Calculated properties

HfSiO4 (hafnium(IV) silicate) (I41/amd), (110) surface, 6.9 Å film by DFT-LDA => electron affinity 3.8 eV
Sn3SeS5 (R3), sheet, 2 layers by HSE (remark: doubtful) => electron affinity 5.1 eV
Ge1 Mg1 Mn1(001) (P4/nmm), 6.4 Å film by GGA-PBE => work function 3.0 eV
orthorhombic nickel monogermanide(010) (Pnma), 5.1 Å film by GGA-PBEsol => work function 4.6 eV